- PrOs2 in P63/mmc: r²SCAN ρ_calc 15.21 g cm⁻³, E_compound − E_competing phases 10 meV per atom, density of states at the Fermi level 0.97 per eV per atom
- Sr2RuC18H18Br2Cl4 in P-1: r²SCAN+rVV10 ρ_calc 2.57 g cm⁻³, E_compound − E_competing phases 85 meV per atom, cohesive energy of the solid 4.89 eV/atom
- Zr6RuOs2 in I4/mmm: r²SCAN ρ_calc 9.92 g cm⁻³, E_compound − E_competing phases 46 meV per atom, cohesive energy of the solid 6.66 eV/atom, density of states at the Fermi level 0.93 per eV per atom
- antiperovskite Co3CuN: OFR2 ρ_calc 8.32 g cm⁻³, density of states at the Fermi level 0.64 per eV per atom
- Sc3N2 in P-3m1: r²SCAN+D4 ρ_calc 3.86 g cm⁻³, E_compound − E_competing phases 18 meV per atom, density of states at the Fermi level 0.32 per eV per atom
- Nb4CN2S2 in P-3m1: vdW-DF3-opt2 ρ_calc 6.58 g cm⁻³, E_compound − E_competing phases 59 meV per atom, density of states at the Fermi level 0.35 per eV per atom
- Cu3InS4 in I-42m: r²SCAN ρ_calc 4.71 g cm⁻³, E_compound − E_competing phases 3 meV per atom, cohesive energy of the solid 3.71 eV/atom, density of states at the Fermi level 0.73 per eV per atom
- orthorhombic SrCuO2: r²SCAN+U ρ_calc 5.33 g cm⁻³, E_compound − E_competing phases -8 meV per atom [experiment: density 5.32 g/cm³ (single crystal, X-ray density)]